DFT results

Formula & Space group & Functional & Result \\
\hline
cubic RbCaF$_3$ & - & r2SCAN meta-GGA & ion-clamped dielectric constant 2.08; lowest optical phonon frequency 65 cm-1; highest phonon frequency 501 cm-1 \\
sulvanite Cu3NbSe4 & P-43m & r2SCAN meta-GGA & ion-clamped dielectric constant 6.95; min ω$_{opt}$(Γ) 77 cm-1; highest Γ-point phonon frequency including LO–TO splitting 320 cm-1; 1/ε$_∞$ − 1/ε_0 0.0054 \\
BaY2Se4 & Pnma & r2SCAN meta-GGA & ion-clamped dielectric constant 6.17 \\
Pb(HCO$_2$)$_2$ & P2$_1$2$_1$2, No. 18 & r2SCAN meta-GGA & ion-clamped dielectric constant 3.03; min ω$_{opt}$(Γ) 36 cm-1; highest Γ-point phonon frequency including LO–TO splitting 2991 cm-1 \\
NaAuSe & Cmcm & r2SCAN meta-GGA & ion-clamped dielectric constant 5.92 \\
LiI$_3$·2H$_2$O & P1, No. 1 & r2SCAN meta-GGA & ion-clamped dielectric constant 4.21 \\
Ca$_3$P$_2$ & Pnma, No. 62 & r2SCAN meta-GGA & ion-clamped dielectric constant 7.44 \\
CsBaIF$_2$ & I4mm, No. 107 & r2SCAN meta-GGA & ion-clamped dielectric constant 2.76; lowest optical phonon frequency 51 cm-1; highest phonon frequency 300 cm-1 \\
TlAlF$_4$ & C2/c, No. 15 & HSE06 hybrid DFT & ion-clamped dielectric constant 2.61; min ω$_{opt}$(Γ) 15 cm-1; highest Γ-point phonon frequency including LO–TO splitting 763 cm-1 \\
NaWO$_2$N & P2$_1$2$_1$2$_1$, No. 19 & r2SCAN meta-GGA & ion-clamped dielectric constant 6.77 \\
TaO$_2$(CNO) & C2/m, No. 12 & r2SCAN meta-GGA & ion-clamped dielectric constant 4.25 \\
Ba$_2$HfTiO$_6$ & Fm$\bar{3}$m, No. 225 & r2SCAN meta-GGA & ion-clamped dielectric constant 5.04; min ω$_{opt}$(Γ) 123 cm-1; highest Γ-point phonon frequency including LO–TO splitting 786 cm-1; mean infrared-active phonon frequency 144 cm-1 \\
KBeScTe$_3$ & Cmcm, No. 63 & r2SCAN meta-GGA & ion-clamped dielectric constant 6.80; lowest optical phonon frequency 35 cm-1; highest Γ-point phonon frequency including LO–TO splitting 437 cm-1; maximum principal refractive index n$_{max}$ 2.84; maximum principal value of the scandium Born effective charge tensor 4.89 e \\
Na2Pb2Te3 & R-3m & r2SCAN meta-GGA & ion-clamped dielectric constant 10.53; min ω$_{opt}$(Γ) 24 cm-1; highest Γ-point phonon frequency including LO–TO splitting 182 cm-1; mean infrared-active phonon frequency 24 cm-1 \\
Ca$_2$BN$_2$Cl & R$\bar{3}$m, No. 166 & r2SCAN meta-GGA & ion-clamped dielectric constant 3.33; min ω$_{opt}$(Γ) 80 cm-1; highest Γ-point phonon frequency including LO–TO splitting 1842 cm-1 \\
BaGeF$_6$ & R$\bar{3}$m, No. 166 & r2SCAN meta-GGA & ion-clamped dielectric constant 2.25; min ω$_{opt}$(Γ) -24 cm-1; highest Γ-point phonon frequency including LO–TO splitting 648 cm-1 \\